Formula & Symmetry & Theory & Formation energy from the elements [eV per atom] \\
\hline
Li15Mg9Pd11AgSn12 & No. 156 & r2SCAN+rVV10 & -0.58 \\